Calculated properties

With r2SCAN, we obtain for Ag1 As1 In2 Se2 (space group I-4m2) (constrained to the AgIn2PSe2 lattice) a mean distance to the nearest neighbour of 2.605 Å and a mean distance from the As site to its 4 nearest neighbours of 2.601 Å.

Calculations on Ag2 Fr1 Rb1 Te2 (space group P-3m1) (+3.38% shear deformation between [11-20] and [1-100]) with HSE06 yield a mean distance to the nearest neighbour of 3.151 Å, a shortest distance from Rb to its first shell of neighbours of 3.766 Å and a longest distance from Rb to its first shell of neighbours of 3.868 Å.

Calculations on Nb1 V1 W1 (space group P-3m1) (+1.8% shear deformation between [0001] and [1-100]) with r2SCAN yield a mean distance to the nearest neighbour of 2.683 Å, a shortest distance from Nb to its first shell of neighbours of 2.664 Å and a longest distance from Nb to its first shell of neighbours of 3.203 Å.

Calculations on thortveitite-type lutetium disilicate (+3% biaxial (100) strain at constant perpendicular cell length) with r2SCAN yield a mean distance to the nearest neighbour of 1.756 Å, a shortest distance from Si to its first shell of neighbours of 1.635 Å and a longest distance from Si to its first shell of neighbours of 1.653 Å.

With r2SCAN, we obtain for Co1 Cu4 Ta1 (space group F-43m) (constrained to the TaIrCu4 lattice) a mean distance to the nearest neighbour of 2.502 Å and a mean distance from the Co site to its 16 nearest neighbours of 2.810 Å.

Calculations on 2H-gold (ε = +1% along [11-20], all other strain components zero) with r2SCAN yield a mean distance to the nearest neighbour of 2.893 Å, a shortest distance from Au to its first shell of neighbours of 2.893 Å and a longest distance from Au to its first shell of neighbours of 2.958 Å.

With PBEsol, we obtain for iron platinum (FePt) (space group P4/mmm) (constrained to the TaPt lattice) a mean distance to the nearest neighbour of 2.790 Å and a mean distance from the Fe site to its 12 nearest neighbours of 2.822 Å.

Calculations on Ag1 Cl6 Cs2 Rh1 (space group Fm-3m) (constrained to the Cs2KRhCl6 lattice) with r2SCAN yield a mean distance to the nearest neighbour of 2.736 Å and a mean distance from the Ag site to its 6 nearest neighbours of 2.909 Å.